DFT results

Q: What does DFT-r2SCAN give for CuMgV2O7 (P2/c)?
A: The sphericity of the equilibrium shape is 0.90.